Computed values

| Crystal | Space group | System | Method | Remark | Highest optical phonon frequency at Γ [cm-1] |
|---|---|---|---|---|---|
| LuAl₃O₆ | No. 146 | - | MACE-MPA-0 (machine-learned potential) | without LO-TO splitting | 713 |
| TiW | No. 65 | (001) in-plane biaxial strain of -3%, no out-of-plane cell relaxation | DFT (PBEsol) | without LO-TO splitting | 273 |
| cubic lanthanum aluminium oxide | No. 221 | - | DFT-LDA | without LO-TO splitting | 702 |
| IrPt₃Al₄ | No. 6 | - | PET-OMat-S (machine-learned potential) | without LO-TO splitting | 309 |
| C15 lanthanum dialuminide | - | external pressure of 4.5 GPa | r2SCAN meta-GGA | without LO-TO splitting | 349 |
| ordered Mg₀.₅Zn₀.₅S₀.₅Se₀.₅ | No. 156 | - | DFT (PBE) | without LO-TO splitting | 334 |
| Mg2ZnO3 | P-3m1 | -1% biaxial strain in the (11-20) plane | DFT (PBEsol) | without LO-TO splitting | 624 |
| ZrWZn₆ | No. 123 | - | PET-OMat-S (machine-learned potential) | without LO-TO splitting | 232 |